crystal	theory	segregation energy per defect [eV]	boundary energy [J/m²]	excess volume [Å]	specific resistance [fΩ m²]
a Σ17(334) grain boundary in Mo with S for its roomy atom and C for its tight atom	DFT (r2SCAN)	-1.56	0.308	0.969	1.171